1. CsPd3HgS2 (space group R-3m, #166): r²SCAN volume 27.2 A^3/atom